HSE06 gives a Ge substitutional on Si paired with a F substitutional on O in α-quartz SiO2 (P3_221) (charge 0, spin 1/2, about C1 symmetry, nucleus: O with 1 Si at 1.60 Å and 1 Ge at 1.75 Å, 1.75 Å from the atom with the most spin) a net p-electron spin within the atom's projector augmented-wave sphere of 0.081 electrons.

HSE06 predicts that a Zr monovacancy in baddeleyite (ZrO2) (charge -1, spin 1/2, about C1 symmetry, nucleus: O with 2 Zr at 1.92 to 1.97 Å, 2.57 Å from the atom with the most spin) (remark: the state is in doubt) has a net p-electron spin within the atom's projector augmented-wave sphere of 0.015 electrons.

HSE06 predicts that Mg on Hf's site next to a vacancy of O in monoclinic HfO2 (P21/c) (charge +1, spin 1/2, on the O site with 3 Hf at a mean 2.08 Å, about C1 symmetry, nucleus: O with 1 Mg at 2.18 Å and 2 Hf at 2.18 to 2.28 Å, with the most spin) (remark: this charge is never the stable one) has a net p-electron spin within the atom's projector augmented-wave sphere of 0.666 electrons.

HSE06 predicts that an O monovacancy paired with an Al substitutional on Hf in HfZrO4 (hafnium zirconium oxide) (Pc) (polar orthorhombic phase, Hf and Zr in alternate (001) planes, charge 0, spin 1/2, on the O site with 2 Hf and 2 Zr at a mean 2.19 Å, about C1 symmetry, nucleus: O with 1 Al at 2.01 Å, 2 Zr at 2.19 to 2.46 Å and 1 Hf at 2.21 Å, 2.21 Å from the atom with the most spin) has a net p-electron spin within the atom's projector augmented-wave sphere of 0.008 electrons.

HSE06 predicts that a Co substitutional on Ga in hexagonal GaN (charge -1, spin 3/2, about C3v symmetry, nucleus: N with 4 Ga at 1.93 to 1.96 Å, 4.92 Å from the atom with the most spin, mean of 6 alike) has a net p-electron spin within the atom's projector augmented-wave sphere of 0.002 electrons.

HSE06 predicts that a N monovacancy paired with an Al substitutional on Si in beta-Si3N4 (charge +1, spin 1/2, on the N site with 3 Si at a mean 1.73 Å, about Cs symmetry, nucleus: N with 3 Si at 1.69 to 1.76 Å, 1.69 Å from the atom with the most spin, mean of 2 alike, the lower in isotropic coupling's size of 2 such) (remark: this charge is never the stable one) has a net p-electron spin within the atom's projector augmented-wave sphere of 0.017 electrons.

HSE06 predicts that Cu on Ti's site in anatase TiO2 (I41/amd) (charge -1, spin 1, about D2d symmetry, nucleus: O with 2 Ti at 1.88 to 1.94 Å and 1 Cu at 1.96 Å, 1.96 Å from the atom with the most spin, mean of 4 alike) has a net p-electron spin within the atom's projector augmented-wave sphere of 0.102 electrons.

HSE06 predicts that an O interstitial in alpha-Al2O3 (charge +1, spin 1/2, about C1 symmetry, nucleus: O with 1 O at 1.33 Å and 1 Al at 1.76 Å, part of the defect and with the most spin) has a net p-electron spin within the atom's projector augmented-wave sphere of 0.506 electrons.

HSE06 predicts that a N monovacancy paired with an Al substitutional on Si in sinoite (Si2N2O) (charge +1, spin 1/2, about C1 symmetry, nucleus: N with 3 Si at 1.69 to 1.75 Å, 3.23 Å from the atom with the most spin) (remark: this charge is never the stable one; not fully relaxed) has a net p-electron spin within the atom's projector augmented-wave sphere of 0.060 electrons.

HSE06 gives an O monovacancy paired with a Ga monovacancy in monoclinic Ga2O3 (charge 0, spin 1/2, on the Ga site with 4 O at a mean 1.84 Å and the O site with 3 Ga at a mean 1.91 Å, about Cs symmetry, nucleus: O with 4 Ga at 1.89 to 2.14 Å, 2.71 Å from the atom with the most spin, mean of 2 alike) a net p-electron spin within the atom's projector augmented-wave sphere of 0.019 electrons.

HSE06 gives a N substitutional on O in zircon (ZrSiO4) (charge 0, spin 1/2, about Cs symmetry, nucleus: N with 1 Si at 1.71 Å and 2 Zr at 2.19 to 2.28 Å, part of the defect and with the most spin) a net p-electron spin within the atom's projector augmented-wave sphere of 0.536 electrons.

HSE06 predicts that a Fe substitutional on Ga in InGaZnO4 (indium gallium zinc oxide) (P2/m) (Ga and Zn ordered in rows, charge 0, spin 5/2, about Cs symmetry, nucleus: O with 1 Fe at 1.97 Å and 3 In at 2.20 to 2.23 Å, 1.97 Å from the atom with the most spin) has a net p-electron spin within the atom's projector augmented-wave sphere of 0.098 electrons.